Simulation summary

(100) Na₃AsSe₃ surface in P2₁3 by r2SCAN+rVV10 → surface energy 0.37 J/m^2
Pt7RhO15F in P31, (0001) surface by r2SCAN (remark: may be polar) → surface energy 1.47 J/m^2
Hf2RhPdSnAs in R3m, (11-23) surface by r2SCAN (remark: may be polar) → surface energy 1.87 J/m^2
(021) La₄GeN₂ surface in Cmcm by r2SCAN (remark: perhaps lowered by a distortion) → surface energy 0.72 J/m^2
(013) indium oxide surface in Pnma by r2SCAN (remark: perhaps lowered by a distortion) → surface energy 0.87 J/m^2
(001) Pd₂AuAl surface in P4/mmm, same facet, different termination by r2SCAN → surface energy 1.40 J/m^2
(001) TiB₄ surface in C2/m by r2SCAN → surface energy 0.52 J/m^2
(011) Pd₂GaSi surface in P2₁ by r2SCAN → surface energy 0.94 J/m^2
ScFePd2 in I4/mmm, (100) surface by r2SCAN → surface energy 1.38 J/m^2
(311) CaY₂O₄ surface in Fd3̄m by r2SCAN → surface energy 1.37 J/m^2
(0001) Ca₂₃HgSb₈(BO₃)₈ surface in P6̄m2 by r2SCAN (remark: may be polar) → surface energy 0.93 J/m^2
(011̄5) alpha-gallium oxide surface by r2SCAN+rVV10 → surface energy 1.84 J/m^2